r2SCAN meta-GGA run on vanadium germanide V₇Ge (space group I4/mmm) finished: a-axis length = 4.231 Å, unit-cell edge length c = 11.95 Å
r2SCAN meta-GGA run on Al₂Ga₂NP₃ (space group R3m), v_N⁰, periodic cell with 32 atoms finished: computed energy gap between occupied and unoccupied states = 0.000 eV
HISS run on Na₂FrAsS₄(100) slab (space group I4̄2m), 3.6 Å thick film finished: computed band-gap energy = 3.46 eV
rMS-RPBEl run on YGeS (space group P4/nmm) finished: average DOS within approximately ±0.2 eV of the Fermi level = 0.337 states/eV per atom
MGGAC run on 2H-molybdenum(IV) sulfide (space group P6₃/mmc), Co_Mo, 1 out of 8 finished: net μ_spin per cell = 3 Bohr magnetons, maximum atom-resolved spin moment = 1.956 Bohr magnetons
r2SCAN+SOC run on intermetallic In₃Ga₂Sn₂(100) slab (space group C2/m), 15.3 Å thick film finished: γ_surf = 0.41 J/m^2
HSE06 hybrid DFT run on intermetallic Sr₄Ag (space group R3̄m), Au_Ag, 1 out of 7 finished: substitutional energy = -1.21 eV
DFT (PBEsol) run on PdNi2B (space group Cmcm) finished: enthalpy of formation = -0.26 eV atom⁻¹
rSCAN run on RbCs₃Ge₂Cl₆Br₂ (space group Amm2) (remark: doubtful: it includes the strain energy of another functional's geometry) finished: enthalpy of formation = -1.65 eV atom⁻¹
optB88-vdW run on Mo₂Si₃C₅ (space group Cm), Si_Mo⁰, periodic cell with 30 atoms finished: average DOS within approximately ±0.4 eV of the Fermi level = 0.275 states/eV per atom
DFT-LDA run on AgAu3Sn (space group C2/c) (remark: doubtful: it includes the strain energy of another functional's geometry) finished: enthalpy of formation = -0.08 eV atom⁻¹
HLE16 run on CdTlSbBr₆(112̄0) slab (space group P312), 10.7 Å thick film finished: conduction band minimum below the vacuum level = 5.08 eV
PET-OMat-S (machine-learned potential) run on Hf₃S₃Se₂Te (space group P3m1), Bi_Te, 1 out of 4 (remark: doubtful: it includes the strain energy of another functional's geometry) finished: substitutional energy = 1.30 eV
vdW-DF3-opt2 run on Hf2S3, (010) film, about 11 Å thick finished: work function φ = 4.25 eV
HSE06+D3(BJ) run on Po₂Bi₂Se (space group R3̄m), I_Se, 1 out of 7 finished: computed energy gap between occupied and unoccupied states = 0.000 eV
r2SCAN meta-GGA run on MnGaGe (space group I4/mmm), neutral Ga vacancy, 30-atom cell finished: mean outward relaxation of the nearest neighbours around the defect = -0.028 Å, maximum displacement of a host atom from its unrelaxed position = 0.070 Å